Simulation summary

HF2⁻-mediated Si–O bond scission in the SiO2 model cluster Si(OH)2F-OSiH3 in water (microsolvated by 4 extra waters, 1 mol/L etchant, associative route) was studied in LC-ωPBE-D3(BJ)/SMD//B3LYP-D4 (remark: this method missed its lab check), where its free energy of the pre-reaction complex with respect to the isolated reactants at 25 °C equals 12.1 kJ mol⁻¹, its Gibbs free energy of the first transition state (Si-F bond formation) relative to the separated reactants at 25 °C equals 31.2 kJ mol⁻¹, its G(first intermediate, adduct) − G(separated reactants) at 25 °C equals 8.4 kJ mol⁻¹, its ΔG(IM2) relative to isolated reactants (adduct, T = 25 °C) equals 33.1 kJ mol⁻¹, its Gibbs free energy of TS3 (Si-O bond cleavage) relative to the separated reactants at 25 °C equals 37.2 kJ mol⁻¹ and its Gibbs free energy change from the separated reactants to the product complex at 25 °C equals 2.5 kJ mol⁻¹.
Within LC-ωPBE-D3(BJ)/SMD//B3LYP-D4, HF2⁻-mediated Zr–O bond scission in the ZrO2 model cluster Zr(OH)F2-OZr(OH)3 in water (3 additional explicit waters, etchant concentration 1 mol/L, via initial coordination of the entering group to the metal) (remark: this method missed its lab check; includes the metal's uptake of water; the metal may hold too few waters; forms with a further bridge, which can be much lower, were left out) is found to have a free energy of the pre-reaction complex with respect to the isolated reactants at 25 °C of -74.2 kJ mol⁻¹, a Gibbs free energy of the first transition state (Zr-F bond formation and H transfer) relative to the separated reactants at 25 °C of -61.0 kJ mol⁻¹, a ΔG for forming the first intermediate, with the bond unbroken and a new non-water ligand on the metal, from the separate reactants at 25 °C of -131.5 kJ mol⁻¹, a Gibbs energy of the second transition state relative to the separated reactants (Zr-F forms, Zr-O breaks and H transfer, 25 °C) of -98.5 kJ/mol, a G(INT2) − G(separated reactants) at 25 °C (bond intact, new non-aqua ligand on the metal) of -160.1 kJ mol⁻¹ and a Gibbs free energy of TS3 (Zr-O bond cleavage) relative to the separated reactants at 25 °C of -111.9 kJ mol⁻¹.
the HF-mediated cleavage, with HCl, of the Si–N bond in the SiO_xN_y cluster Si(OSiH3)3–NHSiH3 in aqueous solution (with 3 extra water molecules treated explicitly, 1 mol L⁻¹ preassembled etchant, via an associative pathway) was studied in ωB97M-V/SMD//B3LYP-D4 (remark: this method missed its lab check), where its free energy of the pre-reaction complex with respect to the isolated reactants at 25 °C equals 17.8 kJ mol⁻¹, its G_rel of the 1st TS (Si–F formation with 2-fold H transfer, 25 °C, separated reactants as reference) equals 33.9 kJ mol⁻¹, its ΔG_IM relative to the sum of the isolated reactants (adduct intermediate, T = 25 °C) equals -6.9 kJ mol⁻¹, its relative free energy of TS2 at 25 °C (Si-N cleavage, separated reactants taken as zero) equals 8.7 kJ mol⁻¹ and its Gibbs free energy change from the separated reactants to the product complex at 25 °C equals -64.0 kJ mol⁻¹.
Within PBE0-D3(BJ)/SMD//B3LYP-D4, the aqueous cleavage of the Zn-O bond of Zn(OH)(H2O)2-OIn(OH)2(H2O) (a cluster model of an oxide of In, Ga, Zn or Sn, such as IGZO or ITO) by HF (3 further explicit waters, etchant at 1 mol/L, a path on which the metal first binds the new group) (remark: this method missed its lab check; includes the metal's uptake of water; the metal may hold too few waters; forms with a further bridge, which can be much lower, were left out) is found to have a free energy of the pre-reaction complex with respect to the isolated reactants at 25 °C of -23.3 kJ mol⁻¹, a Gibbs free energy of the first transition state (Zn-F bond formation) relative to the separated reactants at 25 °C of -8.2 kJ mol⁻¹ and a ΔG(TS2) relative to separated reactants at 25 °C, Zn–O forms and Zn–O breaks of 5.4 kJ mol⁻¹.
the cleavage of the Si–H bond in the silicon cluster model SiH(SiH3)2–H by HF in aqueous solution (no explicit water beyond the model, etchant concentration 1 mol·L⁻¹, direct mechanism, no adduct formed) was studied in LC-ωPBE-D3(BJ)/SMD//B3LYP-D4 (remark: this method missed its lab check), where its free energy of the pre-reaction complex with respect to the isolated reactants at 25 °C equals 20.4 kJ mol⁻¹, its free energy change at 25 °C from the separate reactants to the transition state for Si-F bond making, Si-H bond breaking and H transfer equals 171.4 kJ mol⁻¹ and its Gibbs free energy change from the separated reactants to the product complex at 25 °C equals -55.9 kJ mol⁻¹.
Si cluster model SiH2(SiH3)-H undergoing Si-H oxidation by H2SO5 in water (one-step oxidation by 1 molar preassociated etchant with 3 added explicit waters) was studied in DLPNO-CCSD(T)/CBS//B3LYP-D4 plus ωB97M-V/SMD solvation (remark: this method missed its lab check), where its free energy of the pre-reaction complex with respect to the isolated reactants at 25 °C equals 33.3 kJ mol⁻¹, its free-energy barrier relative to infinitely separated reactants, Si-O forms, H-O forms, Si-H breaks, O-O breaks, H transfer, 25 °C equals 114.5 kJ mol⁻¹ and its Gibbs free energy change from the separated reactants to the product complex at 25 °C equals -410.9 kJ mol⁻¹.
Within r²SCAN-D4/SMD//B3LYP-D4, OH⁻ cleavage of the Si-O bond in SiH2(GeH3)-OH, a cluster model of SiGe, in aqueous solution (microsolvated by 3 extra waters, 1 mol/L etchant, associative route) (remark: this method missed its lab check) is found to have a free energy of the pre-reaction complex with respect to the isolated reactants at 25 °C of -17.2 kJ mol⁻¹, a Gibbs free energy of the first transition state (Si-O bond formation) relative to the separated reactants at 25 °C of 36.9 kJ mol⁻¹, a ΔG_IM relative to the sum of the isolated reactants (adduct intermediate, T = 25 °C) of 2.6 kJ mol⁻¹, a ΔG(separated reactants → TS2) for Si–O bond cleavage with transfer of hydrogen at 25 °C of 34.3 kJ mol⁻¹ and a Gibbs free energy change from the separated reactants to the product complex at 25 °C of -18.1 kJ mol⁻¹.
Within LC-ωPBE-D3(BJ)/SMD//B3LYP-D4, aqueous-phase rupture of the In–O linkage in In(OH)2(H2O)-OIn(OH)2(H2O), a cluster mimicking In2O3, by a pair of HF molecules (3 extra explicit H2O, [preassociated etchant] = 1 M, via initial coordination of the entering group to the metal) (remark: this method missed its lab check; includes the metal's uptake of water; the metal may hold too few waters; forms with a further bridge, which can be much lower, were left out) is found to have a free energy of the pre-reaction complex with respect to the isolated reactants at 25 °C of -93.8 kJ mol⁻¹, a Gibbs free energy of the first transition state (In-F bond formation) relative to the separated reactants at 25 °C of -72.7 kJ mol⁻¹, a ΔG for forming the first intermediate, with the bond unbroken and a new non-water ligand on the metal, from the separate reactants at 25 °C of -107.2 kJ mol⁻¹, a Gibbs energy at 25 °C of the second transition state, where the indium–fluorine bond forms, referenced to infinitely separated reactants of -76.0 kJ mol⁻¹, a G(INT2) − G(separated reactants) at 25 °C (bond intact, new non-aqua ligand on the metal) of -119.2 kJ mol⁻¹ and a Gibbs free energy of TS3 (In-O bond cleavage) relative to the separated reactants at 25 °C of -80.1 kJ mol⁻¹.
Within PBE0-D3(BJ)/SMD//B3LYP-D4, Ge–O scission in Ge(OH)3-OH by HF(aq) (microsolvated by 3 extra waters, 1 mol/L etchant, associative route) (remark: this method missed its lab check) is found to have a free energy of the pre-reaction complex with respect to the isolated reactants at 25 °C of 11.3 kJ mol⁻¹, a ΔG(IM2) relative to isolated reactants (adduct, T = 25 °C) of 6.6 kJ mol⁻¹ and a Gibbs free energy change from the separated reactants to the product complex at 25 °C of 6.9 kJ mol⁻¹.
Sc-O bond breaking by HCl(aq) in Sc2O3 modeled as a ScCl2(H2O)-OSc(OH)2(H2O) cluster (3 extra explicit H2O, [preassociated etchant] = 1 M, via initial coordination of the entering group to the metal) was studied in ωB97M-V/SMD//B3LYP-D4 (remark: this method missed its lab check; includes the metal's uptake of water; the metal may hold too few waters; forms with a further bridge, which can be much lower, were left out), where its free energy of the pre-reaction complex with respect to the isolated reactants at 25 °C equals -127.3 kJ mol⁻¹, its Gibbs free energy of the first transition state (Sc-Cl bond formation) relative to the separated reactants at 25 °C equals -112.2 kJ mol⁻¹, its ΔG of the intermediate vs. separated reactants (bond intact, new ligand other than H2O on the metal, 25 °C) equals -153.1 kJ mol⁻¹, its relative free energy of TS2 at 25 °C (Sc-O cleavage, separated reactants taken as zero) equals -91.0 kJ mol⁻¹ and its Gibbs free energy change from the separated reactants to the product complex at 25 °C equals -115.9 kJ mol⁻¹.
Ge-Ge bond cleavage in GeH2(GeH3)-GeH3 (a cluster model of germanium) by OH⁻ in aqueous solution (no additional explicit H2O molecules, 1 mol/L etchant, associative route) was studied in PBE0-D3(BJ)/SMD//B3LYP-D4 (remark: this method missed its lab check; with so few waters the separated reactants lie too high, so the etchant seems too reactive), where its free energy of the pre-reaction complex with respect to the isolated reactants at 25 °C equals 18.9 kJ mol⁻¹, its Gibbs free energy of the first transition state (Ge-O bond formation) relative to the separated reactants at 25 °C equals 41.5 kJ mol⁻¹, its G(first intermediate, adduct) − G(separated reactants) at 25 °C equals 33.6 kJ mol⁻¹, its relative Gibbs energy of TS2 (Ge-Ge cleavage, 25 °C, separated reactants = 0) equals 64.7 kJ mol⁻¹, its Gibbs energy of the 2nd intermediate with respect to the infinitely separated reactants at 25 °C (bond ruptured, new group attached to the centre) equals 27.8 kJ mol⁻¹ and its Gibbs energy ΔG of transition state 3 (hydrogen transfer step) with respect to infinitely separated reactants at 25 °C equals 66.1 kJ mol⁻¹.
Si–O bond cleavage in the hafnium silicate cluster model SiF3–OHf(OH)3 by F⁻ in aqueous solution (microsolvated by 3 extra waters, 1 mol/L etchant, associative route) was studied in LC-ωPBE-D3(BJ)/SMD//B3LYP-D4 (remark: this method missed its lab check; includes the metal's uptake of water; the metal may hold too few waters; forms with a further bridge, which can be much lower, were left out), where its free energy of the pre-reaction complex with respect to the isolated reactants at 25 °C equals -37.0 kJ mol⁻¹, its Gibbs free energy of the first transition state (Si-F bond formation) relative to the separated reactants at 25 °C equals -25.1 kJ mol⁻¹, its G(first intermediate, adduct) − G(separated reactants) at 25 °C equals -48.2 kJ mol⁻¹, its free energy at 25 °C of the second activated complex (2 hydrogen transfers) relative to the sum of the individual reactant free energies equals -12.5 kJ mol⁻¹, its ΔG(IM2) relative to isolated reactants (adduct, T = 25 °C) equals -27.2 kJ mol⁻¹ and its G(TS3) − ΣG(isolated reactants) for Si–O bond making with H transfer at 25 °C equals -8.9 kJ mol⁻¹.
the HF-induced splitting of the Si–N bond in a water-solvated silicon nitride cluster (Si(OH)3-NHSiH3) (microsolvated by 2 extra waters, 1 mol/L etchant, associative route) was studied in ωB97M-V/C-PCM//B3LYP-D4 (remark: this method missed its lab check), where its free energy of the pre-reaction complex with respect to the isolated reactants at 25 °C equals 24.6 kJ mol⁻¹, its Gibbs free energy of the first transition state (Si-F bond formation) relative to the separated reactants at 25 °C equals 59.2 kJ mol⁻¹, its ΔG_IM relative to the sum of the isolated reactants (adduct intermediate, T = 25 °C) equals -10.5 kJ mol⁻¹, its relative free energy of TS2 at 25 °C (Si-N cleavage, separated reactants taken as zero) equals 6.1 kJ mol⁻¹ and its Gibbs free energy change from the separated reactants to the product complex at 25 °C equals -33.8 kJ mol⁻¹.
Within LC-ωPBE-D3(BJ)/SMD//B3LYP-D4, OH⁻-mediated Ge–O bond scission in the GeO2 model cluster Ge(OGeH3)(OH)2-OGeH3 in water (microsolvated by 3 extra waters, 1 mol/L etchant, associative route) (remark: this method missed its lab check) is found to have a free energy of the pre-reaction complex with respect to the isolated reactants at 25 °C of 3.7 kJ mol⁻¹, a Gibbs free energy of the first transition state (Ge-O bond formation and H transfer) relative to the separated reactants at 25 °C of 37.6 kJ mol⁻¹, a ΔG_IM relative to the sum of the isolated reactants (adduct intermediate, T = 25 °C) of -0.5 kJ mol⁻¹, a relative free energy of TS2 at 25 °C (Ge-O cleavage, separated reactants taken as zero) of 34.2 kJ mol⁻¹ and a Gibbs free energy change from the separated reactants to the product complex at 25 °C of 5.6 kJ mol⁻¹.
Within ωB97M-V/SMD//B3LYP-D4, the aqueous cleavage of the Si-H bond of Si-H at a corner of a ten-atom cage cut from silicon and capped with H, as on a (111) face (a cluster model of silicon) by water (helped by NH3) (microsolvated by 3 extra waters, 1 mol/L etchant, associative route) (remark: this method missed its lab check) is found to have a free energy of the pre-reaction complex with respect to the isolated reactants at 25 °C of 29.0 kJ mol⁻¹, a Gibbs free energy of the first transition state (Si-O bond formation and H transfer) relative to the separated reactants at 25 °C of 86.0 kJ mol⁻¹, a G(first intermediate, adduct) − G(separated reactants) at 25 °C of 66.1 kJ mol⁻¹, a relative free energy of TS2 at 25 °C (Si-H cleavage, separated reactants taken as zero) of 115.9 kJ mol⁻¹, a Gibbs energy of the 2nd intermediate with respect to the infinitely separated reactants at 25 °C (bond ruptured, new group attached to the centre) of 98.5 kJ mol⁻¹ and a Gibbs free energy change from the separated reactants to the product complex at 25 °C of -17.3 kJ mol⁻¹.
Within LC-ωPBE-D3(BJ)/SMD//B3LYP-D4, HF2⁻-mediated Ge–Si bond scission in the SiGe model cluster Ge(SiH3)(OH)F-SiH3 in water (microsolvated by 3 extra waters, 1 mol/L etchant, associative route) (remark: this method missed its lab check) is found to have a free energy of the pre-reaction complex with respect to the isolated reactants at 25 °C of 21.9 kJ mol⁻¹, a G(first intermediate, adduct) − G(separated reactants) at 25 °C of 18.7 kJ mol⁻¹, a relative free energy of TS2 at 25 °C (Ge-Si cleavage, separated reactants taken as zero) of 153.3 kJ mol⁻¹, a Gibbs energy of the 2nd intermediate with respect to the infinitely separated reactants at 25 °C (bond ruptured, new group attached to the centre) of 144.8 kJ mol⁻¹, a G_rel of the 3rd TS (2 H transfers, T = 25 °C, separated reactants as reference) of 157.6 kJ mol⁻¹ and a Gibbs free energy change from the separated reactants to the product complex at 25 °C of -18.1 kJ mol⁻¹.